DFT results

| Compound | Space group | System | Theory | Result |
|---|---|---|---|---|
| Ag1 Cu1 | R$\bar{3}$m, rhombohedral | ε_[0001] = -0.75%, uniaxial | LDA | calculated bandgap energy 0.0 eV |
| ordered In$_{0.25}$Ga$_{0.75}$As$_{0.75}$Sb$_{0.25}$ | R3m, rhombohedral | - | r²SCAN | density of states within about 0.2 eV of the Fermi energy 0.056 states/eV per atom |
| O4 W1 Zn1 | P2/c, monoclinic | - | HSE06 | calculated min. direct gap 4.489 eV |
| Ti8Mn3Ag | P4/mmm | - | WC | enthalpy of formation -0.1 eV per atom |
| Ga3Al3P4N2 | P3m1 | -3.6% biaxial strain in the (11-20) plane | HSE06 | calculated min. direct gap 0.623 eV; energy difference ΔE with respect to the unstrained lattice 33.53 meV atom⁻¹; avg. in-plane stress (+ = tension) -9.049 GPa |
| Cr1 O6 Rb1 Te1 | P312, trigonal | under 15 GPa pressure | LDA | net magnetic moment μ 0.1 μ_B/atom |
| La2ZnSb4 | P-4m2 | - | SCAN | density of states within about 0.2 eV of the Fermi energy 0.361 states/eV per atom |
| HfMnIrRh | F-43m | - | PET-OMat-S (machine-learned potential) | lowest optical phonon frequency at Γ (imaginary shown as negative) 138.9 cm-1 |